Computed values

compound, symmetry, case, theory, ¹³C isotropic hyperfine parameter a_iso [MHz], b(¹³C) (where A∥ = a + 2b) [MHz], atomic spin population (Voronoi partitioning) [electrons]
4H-CSi, -, "Be_Si-P_C pair, 4H polytype, charge 0, spin 1/2, on the hexagonal site of Si and the quasi-cubic site of C, about C1 symmetry, nucleus: C with 4 Si at 1.88 to 1.90 Å, 3.27 Å from the atom with the most spin", DD-PBE0 on HSE06 geometries, 5.12, 3.91, 0.035
C, Fd-3m, "Au on C's site, charge -2, spin 1/2, about Cs symmetry, nucleus: C with 3 C at 1.48 to 1.49 Å and 1 Au at 1.92 Å, with the most spin", PBEsol on HSE06 geometries, 32.6, 35.0, 0.278